DFT results

We ran PBE on the tetragonal CsTlClBr(110) surface (P4mm, no. 99) (13.7 Å slab) and found that its valence band maximum below the vacuum level is 5.16 eV.